At the r2SCAN level, ScZr2B4N (space group R3m, no. 160) shows a density of 5.58 g/cm^3, a formation energy ΔEcp relative to the most competing phases of 67 meV per atom, a cohesive energy (E_coh) of 6.89 eV atom⁻¹ and an electronic DOS g(EF) of 0.10 per eV per atom. At the r2SCAN level, Ba8Sc3Sb5O24 (space group Pm-3m, no. 221) shows an incompressibility of 150 GPa. According to r2SCAN+U, Zn3Ni13O16 (space group Pm-3n) has an elastic shear modulus of 101 GPa and an E-modulus of 261 GPa. At the HSE06 level, TlGeTaO5 (space group Pna21, no. 33) shows a calculated band gap Eg of 4.9 eV. According to r2SCAN, InPb2Bi2 (space group I4/mmm, no. 139) has a cell volume per atom of 31 Å³ per atom. According to a learned potential, on a structure that the potential relaxed and DFT didn't, CsBa3Ca3 (space group R3) has an equilibrium volume V0 from ML force field relaxation only (no DFT relaxation) of 55.61 Å³ per atom, a MLIP formation energy (MLIP-relaxed structure, no DFT relaxation) of 0.115 eV atom⁻¹ and a MLIP energy above competing phases (MLIP-relaxed structure, no DFT relaxation) of 115 meV per atom. According to r2SCAN, Pb2MoO4 (space group P-4, no. 81) (temperature: 300) has a c-axis phonon thermal conductivity κph at T = 300 K (Boltzmann transport equation, r²SCAN meta-GGA) of 1.99 W/m-K. At the r2SCAN level, Ca2AgSc2Ge2O8(AsO4) (space group I41/acd, no. 142) shows a cell volume per atom of 12 Å³ per atom. According to r2SCAN, Pd6Zn7 (space group Immm, no. 71) has a density of 10.06 g/cm^3, a formation energy ΔEcp relative to the most competing phases of 8 meV per atom, a cohesive energy (E_coh) of 3.24 eV atom⁻¹ and an electronic DOS g(EF) of 0.25 per eV per atom. At the r2SCAN level, Ca3Ni2Ga3 (space group Cmcm, no. 63) shows an elastic shear modulus of 25 GPa and an E-modulus of 64 GPa. At the r2SCAN level, Sc2MgTiB4N2 (space group R-3m, no. 166) shows an incompressibility of 192 GPa. According to a learned potential, at 300 K with vibrations, on a structure that the potential relaxed and DFT didn't, HfWCo (space group Imma) has a finite-temperature volume V at 300 K (MLIP, vibrations included) of 15.97 Å³ per atom. At the r2SCAN, with a whole hole level, fluoborite (Mg3(BO3)F3) (element: B, hole: whole) shows a B K-edge energy at the first inflection point (full core hole) of 192.6 eV, an energy of the first absorption maximum at the boron K edge in the full-core-hole (FCH) approximation of 193.0 eV, a B K-edge XANES first-peak cross section (full core hole) of 11.519 Mb and a B K-edge XAS energy at maximum intensity, E_max (FCH) of 193.0 eV. At the r2SCAN level, CaCr2O7 (space group P21, no. 4) shows an ε∞ (r2SCAN) of 2.69. At the r2SCAN level, NaGeN (space group P63mc) shows a formation energy from the elements of -0.2 eV atom⁻¹. At the HSE06 level, SrCaMg4BiSb3 (space group P3m1, no. 156) shows a calculated min. direct gap of 1.89 eV. At the HSE06 level, BeSnP2 (space group I-42d) shows a calculated min. direct gap of 1.74 eV, a calculated band gap with SOC of 1.60 eV, a density of 4.00 g/cm^3 and a formation energy ΔEcp relative to the most competing phases of 14 meV per atom. At the phonons at Γ and the response to a field (r2SCAN+rVV10) level, ScSiTe3 (space group R-3) (temperature: 900, bands: hse06, carriers: electrons, doping: 19) shows a static dielectric constant εs (AMSET input) of 12.8 and an effective polar optical phonon energy of 30 meV. At the r2SCAN level, Zn3InGe4O12 (space group R3) shows an energy width ΔE of the transparent range above the lowest plasmon resonance of 0.00 eV, a photon-energy span of the hyperbolic band of 0.25 eV, a chroma √(a*² + b*²) of 12, a CIELAB lightness of 24, a CIE a* of -1 and a b* color value (+ yellow, − blue) of -12. At the r2SCAN+rVV10 level, Ag2HgSnSe2S2 (space group C2, no. 5) shows an elastic shear modulus of 12 GPa and an E-modulus of 33 GPa. At the Meep, on r2SCAN+D4 with the gap of HSE06 level, Zr4N4SeBr2 (space group R-3m, no. 166) shows an extinction ratio of the wire grid at 248 nm of 34.8 dB and a wire grid polarizer transmission (248 nm) of 34 %. At the r2SCAN level, Cu7S3Cl4 (space group P3m1, no. 156) shows a density of 4.33 g/cm^3, a formation energy ΔEcp relative to the most competing phases of 9 meV per atom, a cohesive energy (E_coh) of 3.43 eV atom⁻¹ and an electronic DOS g(EF) of 0.65 per eV per atom. According to r2SCAN, the Zr2NbSe (001) surface (space group P4/nmm, no. 129) has a surface energy γ of 0.1 J/m^2. According to Boltzmann equation in PET-OMat, on a structure that the potential relaxed and DFT didn't, PbMnO3 (space group Fd-3m) (temperature: 300) has a MLIP-predicted mean relative line width of the phonon modes at 300 K from the Peierls-Boltzmann equation of 11.71 %. At the Meep, on r2SCAN with the gap of HSE06 level, skutterudite Sn3Ir2Te3 shows an extinction ratio of the wire grid at 365 nm of 52.1 dB and a wire grid polarizer transmission (365 nm) of 58 %. According to Boltzmann equation in PET-MAD, on a structure that the potential relaxed and DFT didn't, NaTl6In7S14 (space group R-3, no. 148) (temperature: 300) has an average phonon thermal conductivity at 300 K from Boltzmann transport with an ML potential of 0.92 W/m-K, a lattice thermal conductivity (LTC) along the highest-LTC direction, MLFF-based BTE, 300 K of 1.03 W/m-K, a MLIP-BTE phonon thermal conductivity at 300 K, minimised over all directions of 0.71 W/m-K, a ratio of maximum to minimum directional lattice thermal conductivity at 300 K from the Boltzmann transport equation with a machine learning interatomic potential of 1.44, a MLIP-BTE average κ_lat at 300 K with no isotope scattering of 0.92 W/m-K and a MLIP-predicted mean relative line width of the phonon modes at 300 K from the Peierls-Boltzmann equation of 6.55 %. At the r2SCAN level, Ir3Si2 (space group P-3m1, no. 164) shows a density of 14.89 g/cm^3, a formation energy ΔEcp relative to the most competing phases of -66 meV per atom, a cohesive energy (E_coh) of 6.82 eV atom⁻¹ and an electronic DOS g(EF) of 0.20 per eV per atom. As measured, Ir3Si2 (hexagonal, P63/mmc) has a density of 15.22 g/cm³. At the HSE06 level, ordered CuInSe1.5S0.5 (space group C2, no. 5) shows a BTE-calculated a-axis lattice thermal conductivity κL at T = 300 K at the HSE06 level of 5.94 W/m-K, a lattice thermal conductivity along the b axis at 300 K from the Boltzmann transport equation with HSE06 of 5.44 W/m-K, a phonon thermal conductivity along c at 300 K from Boltzmann transport calculations with the HSE06 hybrid functional of 5.29 W/m-K, a Λ at κ_cum/κL = 0.5 (HSE06 phonon BTE, 300 K) of 214.5 nm, a mean lattice contribution to the thermal conductivity at 300 K with all elements monoisotopic (Boltzmann equation, HSE06) of 5.62 W/m-K and a HSE06 four-phonon scattering fraction for heat-carrying modes at 300 K of 16 %. According to HSE06, AgThNSe (space group P4/nmm, no. 129) has a static k value of 29. According to HSEsol, Al2CTe (space group Pna21) has a calculated band gap Eg of 2.2 eV. At the G₀W₀@r2SCAN level, Sc2Ti (space group P6/mmm) shows an inelastic lifetime τ of 2 eV electrons in the G0W0 approximation of 3.0 fs, a G0W0 electron inelastic scattering length at 2 eV of 0.6 nm, a G0W0 electron inelastic scattering length at 5 eV of 0.3 nm, a G0W0 hole lifetime at 2 eV of 1.4 fs and a hole λ_inel (2 eV, G₀W₀) of 0.5 nm. According to HSE06, LaTaO4 (space group P21/c, no. 14) has a calculated min. direct gap of 5.58 eV.